As on Si's site near the interface of SiO2 on Si(001) (model 3), 1.6 Å into the amorphous SiO2 from interface 2, at a site bonded to 4 O; r2SCAN (remark: one site in one model; the same calculation in HSE06 missed its lab check); transition level above valence band of Si (0/-1) 0.66 eV